Q: What does PBEsol+DMFT give for the trigonal Fe3CrSb4(10-10) surface in P-3m1 (film thickness 10.2 Å)?
A: The largest lasting moment of a d shell in the paramagnet is 3.624 μB and the largest instantaneous moment of a d shell is 3.823 μB.

Q: What does PBEsol give for monoclinic Sn4Zn2Ba3 in C2/m?
A: The density of states within about 0.4 eV of the Fermi level is 0.352 states/eV per atom.

Task: estimate the HSE06 result for a neutral Pd-on-Hf antisite in HfPd3 in Pm-3m (32-atom cell) (remark: doubtful).
Answer: density of states within about 0.4 eV of the Fermi level 0.173 states/eV per atom

Task: estimate the PBEsol0 result for Na at the Li position (Na_Li) in rhombohedral hexalithium uranate in R-3m (doped with 8.33% sodium).
Answer: calculated widest gap near the Fermi level 4.989 eV and calculated gap between filled and empty levels 4.989 eV

Q: What does PBEsol give for the α-PbCl2-type manganese(II) fluoride(001) surface (film thickness 10.3 Å) (remark: not the ground state; doubtful: the cells may differ in a second way, such as a distortion that only some of them made, so their differences needn't come from the stated change)?
A: The surface energy is 0.18 J/m².

Q: What does mBEEF give for Zn2AlInN2O2 in Pc?
A: The hole mass (harmonic mean over directions) is 0.665 m_e and the median energy of the optical transitions is 7.710 eV.

Task: estimate the PBEsol result for the hexagonal CuY3Mg3Ge2(10-10) surface in P-62m (film thickness 18.6 Å).
Answer: density of states within about 0.2 eV of the Fermi level 0.418 states/eV per atom

Task: estimate the HSE06 result for the (110) surface of TiTa4Mo5 in P4/mmm (6.8 Å film) (remark: doubtful).
Answer: density of states within about 0.2 eV of the Fermi level 0.678 states/eV per atom